1. Al1 C1 Cr2 [R3m], (112̄0) facet, 8.4 Å film: DFT (LDA) (remark: doubtful: it includes the strain energy of another functional's geometry) E_surf 3.07 J/m²
2. Cu2 In4 Sr3 [C2/m], (110) facet, 8.6 Å film: DFT-r2SCAN (remark: doubtful: the cells may differ in a second way, such as a distortion that only some of them made, so their differences needn't come from the stated change) E_surf 0.69 J/m²
3. S2 Sc5 [C2/c], (001) facet, 6.2 Å film: HSE12s (remark: doubtful: it includes the strain energy of another functional's geometry) E_surf 1.28 J/m²
4. Ag2 S3 [Fdd2], (100) facet, 9.0 Å film: DFT-PBEsol E_surf 0.38 J/m²
5. Mg3SSe2 [Immm], (010) surface, 10.7 Å film: DFT-r2SCAN E_surf 0.41 J/m²
6. Ti4CO5 [C2/m], (100) surface, 12.2 Å film: DFT-PBEsol E_surf 0.74 J/m²
7. Au1 Mg1 Y2 [P4/mmm], (110) facet, 5.2 Å film: mBEEF (remark: doubtful: it includes the strain energy of another functional's geometry) E_surf 1.04 J/m²
8. Fe5Pt2Pd2Ni [P4mm], (110) surface, 5.6 Å film: SevenNet-0 (machine-learned potential) E_surf 1.64 J/m²
9. Ag1 Al8 [I4/mmm], (110) facet, 12.1 Å film: DFT-r2SCAN E_surf 1.07 J/m²
10. Co2 Ni1 Ru1 [R3m], (112̄0) facet, 7.6 Å film: DFT-r2SCAN (remark: doubtful) E_surf 2.40 J/m²
11. Ga4SiO8 [C2/m], (001) surface, 22.6 Å film: DFT-HSE06 E_surf 1.47 J/m²
12. Mn1 Ta2 [I4/mmm], (001) facet, 19.3 Å film: DFT-HSE06 (remark: doubtful: it includes the strain energy of another functional's geometry) E_surf 3.41 J/m²
13. Mo1 Pt8 [I4/mmm], (100) facet, 8.3 Å film: SCAN+rVV10 (remark: doubtful: it includes the strain energy of another functional's geometry) E_surf 2.44 J/m²
14. Cd1 Mg1 Se1 Te1 [Cc], (010) facet, 17.6 Å film: DFT (LDA) (remark: doubtful: it includes the strain energy of another functional's geometry) E_surf 0.40 J/m²
15. Au3Ag4 [C2/m], (100) surface, 12.3 Å film: DFT-r2SCAN E_surf 1.04 J/m²
16. Ga5 Pt1 Sc3 [P6̄2m], (101̄0) facet, 11.4 Å film: DFT-PBEsol E_surf 1.64 J/m²